First-principles data

1. Ce₆UO₁₂ (space group R3̄): r²SCAN theoretical band gap 0.0 eV
2. MgHg2Cd8RhS12 (space group P1): HSE06 theoretical band gap 1.7 eV
3. Cd₂(CO₃)F₂ (space group Pbcn): HSE06 theoretical band gap 4.1 eV
4. MgNiO₃ (space group R3̄): HSE06 theoretical band gap 3.1 eV